CaIn2O4 in P4122
functional: DFT (r2SCAN)
V/N: 14 Å³ per atom

La3SmNi4 in Pmm2, interstitial H
functional: DFT (r2SCAN)
remark: 4f moments left out
E_b of one added H atom: 0.57 eV
volume change on inserting one H atom: 3.5 Å^3
net spin moment change of the simulation cell after inserting one hydrogen atom: 0.00 μ_B

Lu1 Pd1 Sn1 in F-43m
functional: DFT (r2SCAN)
net magnetization: 0.0 μB/atom

CoGa4 in R-3m, (01-12) surface, no spin
functional: DFT (r2SCAN)
surface energy per unit area: 1.1 J/m^2

K3BiTe3 in P213, (210) surface
functional: r2SCAN+rVV10
surface energy per unit area: 0.3 J/m^2

Cs12Ag5CuSnTa5Te20Se4 in F222
functional: r2SCAN+rVV10
calculated bandgap: 0.1 eV

Ga1 I3 V1 (010) in Cmcm, against: Si
functional: band alignment (HSE06, as a correction to r2SCAN+rVV10)
HSE06 electron injection barrier from silicon at the most stable face: 1.79 eV
VBO relative to Si (HSE06, lowest-energy facet, positive for a VBM below that of Si): -0.10 eV
HSE06 limiting injection barrier from Si: -0.10 eV

Lu15 Mo1 O48 W8 in P1
functional: DFT (r2SCAN)
calculated density: 9.62 g/cc
formation energy with respect to competing phases: 14 meV per atom
E_coh per atom: 6.96 eV per atom
DOS at the Fermi level: 0.00 per eV per atom

O5 Pb2 U1 in Pbca
functional: HSE06+D3
V/N: 17 Å³ per atom

Be2 Hg1 Te3 in Pmn2_1
functional: r2SCAN+rVV10
formation energy with respect to competing phases: 35 meV per atom

AlSn2I3Cl4 in P-3
functional: HSE06+D3
calculated bandgap: 2.1 eV

Cd1 Ga4 In2 Mg4 O24 P4 in C2/m
functional: r2SCAN+rVV10
net magnetization: 0.0 μB/atom

Ba24 Hg1 O36 Zr5 in P-3
functional: r2SCAN0
formation enthalpy: -2.9 eV per atom

Li3 Mo4 N16 Si4 Ti3 in P-3m1
functional: DFT (r2SCAN)
formation enthalpy: -1.1 eV per atom

Mo3 Ta4 Te14 in P-62c
functional: r2SCAN+rVV10
shear elastic modulus: 15 GPa
E-modulus: 39 GPa

Cu1 F14 In2 Sb1 (001) in P-1
functional: HSE06, as a correction to r2SCAN+rVV10
IP (HSE06): 12.47 eV
electron affinity χ of the lowest-energy surface calculated with HSE06: 9.63 eV

Ba1 C1 Ru2 Si1 in Cmcm
functional: DFT (PBEsol)
calculated bandgap: 0.0 eV

Ta3Re4Al in I4/mmm, (105) surface
functional: DFT (PBEsol)
surface energy per unit area: 3.5 J/m^2

Gd2 Hf1 O6 Sr1 in Cmc2_1
functional: DFT (r2SCAN)
calculated density: 7.41 g/cc
formation energy with respect to competing phases: 153 meV per atom
E_coh per atom: 6.86 eV per atom

MoSi2-type Au2Al (213)
functional: DFT (r2SCAN)
remark: perhaps lowered by a distortion
surface energy per unit area: 1.0 J/m^2

Ti4Os5Ge in C2/m
functional: DFT (r2SCAN)
calculated density: 13.99 g/cc
formation energy with respect to competing phases: -3 meV per atom
E_coh per atom: 6.99 eV per atom
DOS at the Fermi level: 0.05 per eV per atom

Ca7Cu8ZnO16 in P4mm
functional: hybrid DFT (HSE06)
maximum local magnetic moment: 0.65 μ_B
spontaneous magnetization: 0.00 T

F3 In1 Zn1 in Pm-3m
functional: derived from HSE06, and from the study of self-trapping (r2SCAN+rVV10, with the carrier's self-interaction removed), with any spin-orbit correction
calculated energy gap, corrected for any spin-orbit coupling, minus the depth of the self-trapped hole (STH) state measured from the VBM: 0.95 eV

Be1 Ni3 Si2 in Pnma
functional: DFT (r2SCAN)
V/N: 11 Å³ per atom

Mn7Pt24Bi in Pm-3m
functional: DFT (r2SCAN)
calculated density: 17.89 g/cc
formation energy with respect to competing phases: 23 meV per atom
E_coh per atom: 5.48 eV per atom
DOS at the Fermi level: 0.75 per eV per atom

Fe15 O16 in P-1
functional: r2SCAN+U+rVV10
calculated smallest valence-to-conduction band separation at the same k-point: 0.47 eV

K1 Nb3 Pb3 Sn2 Ti6 in C2/m
functional: r2SCAN+rVV10
compression modulus: 55 GPa

B16 Co23 Er8 Pd1 in Fmmm
functional: DFT (r2SCAN)
V/N: 11 Å³ per atom

Gd6Al9SiO23N in C2
functional: DFT (r2SCAN)
remark: the magnetic order is undecided
net magnetization: 0.2 μB/atom

Al1 C3 Li1 Si2 in Cmc2_1
functional: DFT (r2SCAN)
compression modulus: 184 GPa

Al1 Ga1 O3 in Pna2_1, point defect Ne_i
functional: the study of a defect (r2SCAN, against HSE06's band edges)
E_form (mid-gap Fermi level, growth conditions favoring the defect): 6.10 eV
formation energy of the interstitial with the Fermi level at midgap, referenced to the pure element: 6.10 eV

K3TiS3 in Cmce
functional: hybrid DFT (HSE06)
calculated bandgap: 2.0 eV